Simulation summary

| formula | system | theory | remark | ¹⁷O NMR quadrupolar coupling parameter C_Q [MHz] |
|---|---|---|---|---|
| reduced-density amorphous InGaZnO$_{4}$ (ρ = 5.24 g cm⁻³) | O atom (bonded to 1 In and 2 Zn; to 1 In and 3 Zn without the defect; 3.91 Å from the defect) at interstitial H (charge +1; as a hydroxyl; nearest metals Zn at 2.4 Å, Zn at 2.4 Å, In at 2.7 Å, In at 2.7 Å and In at 2.7 Å) | LAK on r2SCAN geometries | such values missed their lab check; a learned potential made the glass | 3.86 |